Computed values

Calculations on AgCoCl3 in Cmc21, orthorhombic with r2SCAN+D3(BJ) yield a lattice constant a of 3.742 Å, a lattice constant b of 20.00 Å, a lattice constant c of 6.253 Å, a density of 3.877 g/cm³ and a mean distance to the nearest neighbour of 2.326 Å.
Calculations on SnS2 (stannic sulfide) in R-3m, rhombohedral with rev-vdW-DF2 yield a bulk modulus of 33 GPa. As measured, SnS2 (berndtite, P-3m1) has a bulk modulus of 29 GPa (single crystal, isothermal, linear P-V fit to 5 GPa, static compression).
With PET-OMat-S (machine-learned potential), we obtain for CoPtZnO4 in Imma, orthorhombic a volume of 11.5 Å³/atom.
With r2SCAN, we obtain for Ta4CrFe3 in I4/mmm (I4/mmm order with 42% unlike pairs) (remark: doubtful) a formation energy of -0.01 eV/atom.
Calculations on FeNi6Ge in P4/mmm, tetragonal (uniaxial strain ε = +0.8% along [001]) with PBEsol yield a magnetic moment of 0.67 μB/atom.
With r2SCAN, we obtain for Ni4Cu3 in I4/mmm (-0.75% biaxial strain in the (001) plane) a volume of 10.8 Å³/atom.
Calculations on C4H12F4O2Se2Sn2 in P-1, triclinic (4 GPa) with r2SCAN+D3(BJ)-ATM yield a volume of 9.9 Å³/atom.
With rVV10, we obtain for alpha-KrF2 in I4/mmm a computed smallest direct gap of 2.706 eV.
Calculations on SrSnZr2O6 in R3, rhombohedral with r2SCAN (remark: doubtful: two programs disagree under PBEsol) yield a mean distance to the nearest neighbour of 2.130 Å, a lattice constant a of 5.567 Å, a lattice constant c of 17.82 Å and a mean distance from the Zr site to its 6 nearest neighbours of 2.116 Å.
Calculations on CoPd2Zn in P4mm, tetragonal (+1.5% (001) biaxial strain, out-of-plane dimension fixed) with LDA yield an orbital moment of the most magnetic element of 0.094 μB, an energy relative to the unstrained cell of 7.385 meV/atom and a mean in-plane stress, positive in tension of 5.907 GPa.
Calculations on Cs2SCl4Br2 in I4/mmm, tetragonal with PET-OMat-S (machine-learned potential) yield a lowest optical phonon at the zone centre (negative if imaginary) of 36.14 cm⁻¹.
Calculations on Mn3Ni in P-4m2, tetragonal with MACE-MPA-0 (machine-learned potential) yield a bulk modulus of 116 GPa.
Calculations on Al3CoNi in P3m1, trigonal with rSCAN yield a volume of 13.4 Å³/atom.
With MACE-MPA-0 (machine-learned potential), we obtain for Ni8Mg in I4/mmm, tetragonal a bulk modulus of 160 GPa.
Calculations on Al2GeO in I-42d, tetragonal with MVS yield a density of states within about 0.2 eV of the Fermi level of 0.040 states/eV per atom.
With r2SCAN+D3(BJ), we obtain for AgAuS in C2/c, monoclinic an electron effective mass of 0.13 m_e.
With LDA, we obtain for wurtzite CdO in P63mc (-1% uniaxial strain along [11-20]) an energy relative to the unstrained cell of 0.207 meV/atom and a uniaxial stress, positive in tension of -0.432 GPa.
Calculations on HfWTi2Si4 in Pmm2 (at 12 GPa) with TPSS yield a computed band gap of 0.00 eV.
With r2SCAN, we obtain for Ta6InBi in Pm-3, cubic (remark: doubtful: the cell is unstable against strain in DFT) a bulk modulus of 182 GPa.
Calculations on Hf2Ti4NiSb in Pm (-1.6% biaxial strain in the (100) plane) with PBEsol yield a volume of 16.7 Å³/atom.
Calculations on YGa3N4 in Pmm2, orthorhombic with PBEsol yield a shear modulus (Hill average) of 57.66 GPa, a Young's modulus (Hill average) of 154.1 GPa, a Poisson's ratio (Hill average) of 0.337, a longitudinal speed of sound in a polycrystal of 6.377 km/s and a transverse speed of sound in a polycrystal of 3.166 km/s.
Calculations on FeMg6Ge2 in P-62m, hexagonal with LDA (remark: doubtful: it includes the strain energy of another functional's geometry) yield a formation energy of -0.03 eV/atom.
Calculations on CaCoNi2Ga4 in R-3m, rhombohedral with PBEsol yield a volume of 15.3 Å³/atom.
With rSCAN, we obtain for post-aragonite calcium carbonate (6 GPa) (remark: doubtful) an electron effective mass of 1.77 m_e.